Within r2SCAN, the (Li_Zn–H_i) defect complex in zinc-blende ZnSe (charge 0, atom: Se with 1 Li at 2.39 Å and 3 Zn at 2.41 to 2.43 Å, 2.4 Å from the defect) is found to have a Se Bader charge q (ground state) of -0.93 e and a Bader charge difference Δq of Se (defective minus pristine crystal) of -0.13 e.
Within r2SCAN, cleavage fracture on a (100) plane decorated with Se_Mo substitutional defects in Mo in Im-3m (2.52 Se atoms/nm² (1 per 4 primitive surface cells), charge-neutral supercell, cleaved between atomic layers 1.58 Å apart, Se on the relaxed cleavage surface) (remark: r2SCAN probably overstates the clean faces' magnetism) is found to have a QTAIM atomic charge q(Se) of -0.81 e, a minimum Se-Mo distance of 2.715 Å and a vertical position of Se with respect to the outermost host atom (positive outward) of 0.17 Å.